DFT results

HfSnO4 (space group Cmmm), (100) surface, 10.2 Å film; r2SCAN; calculated energy gap: 1.66 eV